DFT results

Formula	System	Functional	Remark	Result
(122) twin plane in monoclinic HfO2	-	r²SCAN	from thin grains and few k-points, so it can be tenths of an eV off	calculated energy gap E_g 4.55 eV
MoF6 adsorbed on a β-Si3N4(0001) surface terminated with 6.0 OH nm⁻² and 6.0 NH nm⁻²	adsorbed without dissociation, 0.67/nm²	RPBE-D3//r²SCAN+rVV10	not checked against measurements; the surface is metastable, as it has a lower form; a bond of the surface opens	adsorption energy E_ads (negative = exothermic) -0.03 eV
gas-phase reaction CH3NCHC(CH2)OH → CH2CCHNCH2 + H2O	-	ωB97M(2)//PBE0-D3(BJ)	the same calculation in ωB97M-V missed its lab check on main-group barriers	ΔH‡_298 (single step) 351.1 kJ/mol
H-terminated Si(110) except at the reaction site	reaction SiH3* + H* → SiH2* + H2(g) (elimination from an adsorbed fragment; the group's H leaves with the other site's H) at two bonded surface atoms (Si-SiH3 and Si-H), 1.25 nm² supercell	r²SCAN+rVV10	-	d(H–H) at the TS (bond formed) 0.82 Å; transition-state interatomic distance of the Si–H bond broken in the reaction, smaller of two values 2.14 Å; TS bond length of the longer of the two Si–H bonds that are cleaved 2.24 Å; minimum possible magnitude of the imaginary frequency at the saddle point 311 cm⁻¹
gaseous SnCl3(OtBu)⁻	doublet, anion of: (tert-butoxo)trichlorotin	ωB97X-D3(BJ)	-	max. Hirshfeld spin on any one Cl atom 0.21; Hirshfeld spin population on the tert-butoxide ligand 0.06
the gas-phase dissociative ionization e⁻ + ZrCl4(OMe2) → ZrCl3(OMe2) + Cl⁺ + 2 e⁻	-	r²SCAN-D4//ωB97X-D3(BJ)	not checked against measurements	thermochemical threshold at 0 K 17.79 eV
rutile TiO2 with 4 F for O and 1 Ti vacancy in 16 formula units	lowest arrangement found, stress-free, space group P1	r²SCAN+rVV10	not checked against measurements	average Ti bond length 1.942 Å; min. Ti bond length 1.763 Å; effective coordination number (ECN) of titanium 5.8; maximum titanium offset with respect to its site in the ideal structure 0.19 Å; maximum oxygen offset with respect to its site in the ideal structure 0.13 Å; maximum fluorine offset with respect to its site in the ideal structure 0.15 Å
CH3CH(CH3)CHC(CH3)CH3 adsorbed on the Ru(10-11) surface	-	optB88-vdW//rev-vdW-DF2	the same calculation in rev-vdW-DF2 missed its lab check on binding energies	G_ads (harmonic), 10 Pa, 200 °C -0.09 eV; G_ads (harmonic), 10 Pa, 300 °C 0.21 eV; G_ads (harmonic), 10 Pa, 400 °C 0.51 eV
one Ti atom on free-standing monolayer 1H-WS2 with O in place of one S of the upper face	-	r²SCAN+rVV10	not checked against measurements; assumes that the spin changes freely	through-layer migration barrier for an atom landing on the upper face, relative to its landing site 3.32 eV; activation energy for passing through the sheet from below, starting from the landing site 2.46 eV
CF3 adsorbed on amorphous SiO2 with 4.1 OH per nm²	coverage 0.69 per nm², intact	r²SCAN+rVV10	one small patch, and a learned potential made the glass; the surface is metastable, as it has a lower form; at best metastable, as a reacted form is lower in r2SCAN+rVV10	net charge of the adsorbed species by Bader partitioning -0.02 e; vacuum level shift upon adsorption -0.02 eV; absolute Hirshfeld spin moment of the adsorbate 0.97 Bohr magnetons
gas-phase dissociative ionization e⁻ + MeNHNH2 → N2H3 + CH3⁺ + 2 e⁻	parent molecule: methylhydrazine	B2GP-PLYP-D3(BJ)//ωB97X-D3(BJ)	this method's mean absolute error is over its lab check's limit	thermochemical threshold at 0 K 12.43 eV
gaseous V(OH)4⁻	triplet, anion of: tetrahydroxovanadium	ωB97X-D3(BJ)	-	vibrational zero-point energy 1.382 eV